In2PbBr2I2 in C2/m by r2SCAN => E_f -0.9 eV atom⁻¹